DFT results

Ga2CS (P-4m2) was studied in PET-OMat-S (machine-learned potential), where its K_0 equals 98 GPa. CsK5P2 (P3m1) was studied in DFT-HSE06 (remark: doubtful: it includes the strain energy of another functional's geometry), where its ΔH_f equals -0.2 eV atom⁻¹. YSeCl (Pmmn) was studied in rev-vdW-DF2, where its VRH shear modulus G equals 14.29 GPa, its isotropic Young's modulus in the Voigt–Reuss–Hill (VRH) scheme equals 36.64 GPa, its median of the energy distribution of optical transitions equals 5.771 eV and its ν_VRH equals 0.282. Within r2SCAN+rVV10, Ca3CdO (Pm-3m) is found to have a ΔH_f of -1.4 eV atom⁻¹. CdHfPd2 (Fm-3m) was studied in DFT-r2SCAN, where its elastic stiffness constant C44 equals 68.85 GPa, its ν_VRH equals 0.380, its longitudinal wave speed c_L in a polycrystal equals 4.148 km s⁻¹, its polycrystalline shear wave velocity equals 1.828 km s⁻¹ and its θ_D^el equals 237.6 K. Within OFR2, IrFeBi2O8 (Cmmm) is found to have a net magnetization of 0.4 μ_B/atom. Within B3LYP, MgZnHg2Te4 (I-42m) is found to have a V/N of 35 Å³ per atom. Within optB88-vdW, BaFePtP2 (F222) is found to have a mean density of states in a window of roughly ±0.4 eV centred on E_F of 0.658 states/eV per atom and a maximum local spin moment of 1.409 Bohr magnetons. Within PET-OMat-S (machine-learned potential), MgHgSi2P4 (I-4) is found to have a V/N of 21 Å³ per atom. GeSi9C2 (P3m1) was studied in rMS-RPBEl, where its mean density of states in a window of roughly ±0.4 eV centred on E_F equals 0.103 states/eV per atom. Ag4Co (Ibam) was studied in DFT-HSE06, where its calculated E_gap equals 0.0 eV. Within rVV10, C6H9FO4 (P2_12_12_1) (at a pressure of 6 GPa) is found to have a lowest zone-center optical phonon frequency (negative if imaginary) of 52.16 cm⁻¹. Within HSE06+BSE, LuBiC3N6 (R3) (remark: doubtful) is found to have a median of the energy distribution of optical transitions of 5.018 eV. Within DFT-PBEsol, SrLu2HfO6 (R-3) is found to have a V/N of 15 Å³ per atom. Within HISS, LaNd2SnO (P4/mmm) (remark: doubtful: the cells may be in different spin or electronic states, so their differences needn't come from the stated change) is found to have a net magnetization of 1.4 μ_B/atom. VCrO2 (R-3m) (spin spiral with a rotation angle of 120°) was studied in DFT-PBEsol, where its net magnetization equals 0.0 μ_B/atom.